{"compound": "Ag2NpI8", "space_group": "C2/m", "method": "r2SCAN+rVV10", "band centre from the valence band top (filled shells, I 5p) [eV]": -1.78}
{"compound": "La3RhIn3Sn2", "space_group": "P-62m", "method": "r²SCAN", "elastic constant (C11) [GPa]": 105, "elastic constant (C12) [GPa]": 38.5, "elastic constant (C13) [GPa]": 42.2, "elastic constant (C33) [GPa]": 117, "elastic constant (C44) [GPa]": 55.1}
{"compound": "La4CoSnSb", "space_group": "Cmcm", "method": "r²SCAN", "permittivity at 633 nm (ε1)": 5.9, "permittivity at 633 nm (ε2)": 15}
{"compound": "CsTl2ZrBr8", "space_group": "P2/m", "method": "r2SCAN+rVV10", "field gradient Vzz (Zr) [×10²¹ V/m²]": 1.88, "field gradient's asymmetry (Zr)": 0.73, "quadrupole coupling size (Zr) [MHz]": 8.00, "highest NQR line (Zr) [MHz]": 2.21}